According to HSE06-D3(BJ)//r²SCAN+rVV10, the reaction SnCl4(g) + H* → SnCl3* + HCl(g) (exchange with a surface group; the two bonds swap partners) at a surface Si atom at a step's edge on H/Si(001)-(2×1) with unrebonded SB-type steps (slab model with a 4.73 nm² lateral cell) (remark: not checked against measurements) has a ΔE‡ (from the adsorbed state) of 1.62 eV, a TS energy vs. separated reactants of 1.10 eV, an activation energy of the reverse reaction starting from the adsorbed products of 1.68 eV and an E<sub>a</sub>,overall incl. desorption (largest energy increase from any state to a later one) of 1.62 eV.
At the HSE06-D3(BJ)//r²SCAN+rVV10 level, the reaction O-H* + SiMe3(NMe2) + NH3 → O-SiMe3* + HNMe2 + NH3 (first ligand exchange) on α-cristobalite SiO2(101) with 4.9 single silanols per nm² (1.63 nm² cell) (remark: r2SCAN+rVV10 missed its lab check on barriers; the saddle covers only part of the step) shows a ΔE‡ (from the adsorbed state) of 0.96 eV, a TS energy vs. separated reactants of -0.70 eV, an activation energy of the reverse reaction starting from the adsorbed products of 1.59 eV and an E<sub>a</sub>,overall incl. desorption (largest energy increase from any state to a later one) of 1.30 eV.